DFT results

Formula & Space group & System & Functional & Result \\
\hline
Mn3Cr(PO4)4 & Pm, No. 6 & - & r2SCAN+U & electron effective mass mn* (density of states) 4.0 m_e; effective density of states in the conduction band at 300 K 2e+20 cm^-3; energy offset of the next same-spin conduction band 0.22 eV; spin splitting between the conduction band edges 0.26 eV; hole mass 2.5 m_e; DOS effective mass m*_DOS (holes) 5.8 m_e \\
HfZrCo2Ir2Zn2 & P-4m2, No. 115 & - & r2SCAN & mean Bader basin volume V_Bader of Hf 12.1 Å³; mean Bader basin volume V_Bader of Zr 12.2 Å³; mean Bader basin volume V_Bader of Co 13.6 Å³; mean Bader basin volume V_Bader of Ir 21.7 Å³; mean Bader basin volume V_Bader of Zn 11.9 Å³ \\
CoTeO3 & Pnma, No. 62 & - & r2SCAN+U & electron band mass 13.00 m_e \\
titanium tantalum tin carbide (Ti3TaSn2C2) & P3m1, No. 156 & - & r2SCAN & CIELAB lightness 73; color coordinate a* 0.00; CIELAB b* -2; CIELAB chroma C* 2 \\
NH4(HBr)Br & Imm2, No. 44 & - & r2SCAN+rVV10 & effective electron mass in the c direction 0.26 m_e; electron effective mass along a 0.49 m_e; me* along b 0.54 m_e \\
BaSr(CN2)I2 & Cm, No. 8 & - & r2SCAN+rVV10 & mean atomic volume 27.8 A^3/atom \\
yttrium copper tungsten oxide (Y5CuW8O32) & C2, No. 5 & - & r2SCAN & E_form -2.76 eV/atom \\
Mo-Ir compound MoIr3 & Pmmn, No. 59 & Ir-193 Moessbauer spectrometry & r2SCAN & average isomer shift relative to Ir metal 0.50 mm/s \\